DFT results

silicon solute at the Σ9 (221)[1-10] coincidence-site-lattice symmetric tilt boundary in bcc molybdenum, solute coverage of one atom per 0.89 nm² / DFT (r2SCAN) (remark: only its sign was checked against measurements) / Rice-Wang change in work of separation per solute atom, solute at its most stable site on either fracture surface (negative if embrittling): -0.01 eV / change in work of separation per area, solute in the most favourable surface site on either side of the fracture: 0.00 J m⁻²
interstitial O at the coincidence interface of Pnma NiSi(010) with Ta-terminated WC-type TaN(0001), areal solute density 1/1.42 nm⁻², commensurate 5:19 surface cells, θ = 7.4°, ε(TaN) = 3.5%, -3% / DFT-PBEsol (remark: the same calculation in r2SCAN missed its lab check; an idealized interface, with no sites tried inside the TaN; the conductor would break within itself first) / solute-induced change in the work of separation per solute atom in the Rice-Wang model, solute on the TaN side after fracture (negative = embrittling): -2.43 eV
Si at the coincidence interface of Mo(110) with Ti(0001), one solute atom per 1.05 nm², matched at 15:14 surface cells, rotated by 0.4°, Ti strained by 1.4% and -0.6% / DFT (r2SCAN) (remark: this method missed its lab check; an idealized interface, with no sites tried inside the Ti; the partner has distorted; the host has moments that may be an artifact) / Δ(2γ_int) per solute atom in the Rice-Wang model, solute on the Mo fracture surface (negative = embrittling): 0.22 eV / segregation-induced change in ideal work of fracture per unit area, solute ending up on the Mo fracture surface: 0.03 J m⁻²
tungsten segregated at the Ru(0001)∥TiN(001) coincidence interface, areal solute density 1/1.01 nm⁻², commensurate 16:11 surface cells, θ = 4.3°, ε(TiN) = 3.1%, -0.2% / DFT (r2SCAN) (remark: this method missed its lab check; an idealized interface, with no sites tried inside the TiN) / Δ(2γ_int) per solute atom in the Rice-Wang model, solute on the Ru fracture surface (negative = embrittling): -0.08 eV / segregation-induced change in ideal work of fracture per unit area, solute ending up on the Ru fracture surface: -0.01 J m⁻²
Co in bcc Nb at the Σ = 3 symmetric tilt boundary, GB plane (111), rotation axis [1-10], solute coverage of one atom per 0.76 nm² / DFT-PBEsol (remark: only its sign in r2SCAN was checked against measurements; a lower structure of the clean boundary exists) / Rice-Wang strengthening energy per solute atom (positive = strengthening, negative = embrittling), solute left at its as-cleaved site: 0.66 eV
Cu at the Σ13 (31-40)[0001] symmetric tilt grain boundary in hcp Ru, one solute atom per 0.83 nm² / DFT-PBEsol (remark: only its sign in r2SCAN was checked against measurements) / Rice-Wang change in work of separation per solute atom, solute at its most stable site on either fracture surface (negative if embrittling): -0.88 eV
P substituting for Si at the coincidence interface of C54 TiSi2(001) with Si-terminated 3C-SiC(111), 1 solute atom/0.59 nm², supercell matching 3:7 surface cells, rotation θ = 10.7°, ε(SiC) = 1.6%, 1%, with a < b < c / RPBE (remark: the same calculation in r2SCAN missed its lab check; an idealized interface, with no sites tried inside the SiC) / solute-induced change in the work of separation per solute atom in the Rice-Wang model, solute on the TiSi2 side after fracture (negative = embrittling): -0.49 eV
F_i at the (131) twin in C54 TiSi2, solute coverage of one atom per 0.73 nm², a < b < c setting / DFT (r2SCAN) (remark: not checked against measurements) / Rice-Wang strengthening energy per solute atom (positive = strengthening, negative = embrittling), solute left at its as-cleaved site: -2.58 eV / ΔW_sep (solute at its as-cleaved surface site): -0.57 J m⁻² / segregation energy to the free surface from an interstitial site in bulk TiSi2, solute left where cleavage leaves it (negative if bound): -3.59 eV
fluorine at the coincidence-lattice interface of rhodium (111) with the tantalum-terminated (0001) face of WC-type TaN, areal solute density 1/1.00 nm⁻², commensurate 16:13 surface cells, θ = 13.9°, ε(TaN) = 1.5%, 1.5% / DFT-PBEsol (remark: the same calculation in r2SCAN missed its lab check; an idealized interface, with no sites tried inside the TaN; the conductor would break within itself first) / solute-induced change in the work of separation per solute atom in the Rice-Wang model, solute on the TaN side after fracture (negative = embrittling): -3.42 eV
Mn substituting for Ir at the Σ3 (111)[1-10] symmetric tilt grain boundary in IrAl with the CsCl structure, solute coverage of one atom per 0.62 nm² / RPBE (remark: not checked against measurements; a lower, rearranged form isn't counted; the fracture surfaces are metastable) / Rice-Wang change in work of separation per solute atom, solute at its most stable site on either fracture surface (negative if embrittling): -1.06 eV
interstitial F at the coincidence interface of Si-terminated CoSi2(111) with Ti(0001), one solute atom per 0.86 nm², matched at 7:12 surface cells, rotated by 10.9°, Ti strained by -2.2% and -2.2% / DFT (r2SCAN) (remark: this method missed its lab check; an idealized interface, with no sites tried inside the Ti; the partner has distorted; the fracture surfaces are metastable; the host has moments that may be an artifact; the interface was relaxed in a higher electronic state; the conductor would break within itself first) / solute-induced change in the work of separation per solute atom in the Rice-Wang model, solute on the CoSi2 side after fracture (negative = embrittling): 0.19 eV / ΔW_sep/A, solute on the CoSi2 fracture surface: 0.04 J m⁻²
H solute atom at the Σ3 (112) symmetric tilt grain boundary about [1-10] in fcc Al, solute coverage of one atom per 0.78 nm² / DFT-PBEsol (remark: only its sign in r2SCAN was checked against measurements) / Rice-Wang strengthening energy per solute atom (positive = strengthening, negative = embrittling), solute left at its as-cleaved site: -0.26 eV
Al3Sc(111)/WC-type TaN(0001) CSL heterointerface (N-terminated TaN) with interstitial B, areal solute density 1/0.87 nm⁻², commensurate 1:4 surface cells, θ = 0°, ε(TaN) = -1.6%, -1.6% / DFT-PBEsol (remark: the same calculation in r2SCAN missed its lab check; an idealized interface, with no sites tried inside the TaN; the conductor would break within itself first; the fracture surfaces are metastable) / solute-induced change in the work of separation per solute atom in the Rice-Wang model, solute on the Al3Sc side after fracture (negative = embrittling): -1.07 eV
phosphorus at the Σ9 (221)[1-10] symmetric tilt grain boundary in fcc iridium, solute coverage of one atom per 0.89 nm² / RPBE (remark: only its sign in r2SCAN was checked against measurements) / Rice-Wang strengthening energy per solute atom (positive = strengthening, negative = embrittling), solute left at its as-cleaved site: -1.31 eV
Al-site Cl at the commensurate RuAl(110)/TiN(111) heterointerface, Ti-terminated on the TiN side, area per solute 1.64 nm², supercell with 13:21 surface cells, rotation angle 11.3°, in-plane strains in TiN of 1.7% and -1.2% / DFT-PBEsol (remark: the same calculation in r2SCAN missed its lab check; an idealized interface, with no sites tried inside the TiN; a lower, rearranged form isn't counted; the conductor would break within itself first) / solute-induced change in the work of separation per solute atom in the Rice-Wang model, solute on the TiN side after fracture (negative = embrittling): -2.81 eV
Au at the coincidence interface between Cu(111) and bcc Ta(110), one solute atom per 0.78 nm², with Ta strained 3.1% and -2.7% to fit a 14:10 surface-cell match at 10.2° rotation / DFT-PBEsol (remark: the same calculation in r2SCAN missed its lab check; an idealized interface, with no sites tried inside the Ta; the conductor would break within itself first) / Δ(2γ_int) per solute atom in the Rice-Wang model, solute on the Ta fracture surface (negative = embrittling): -0.50 eV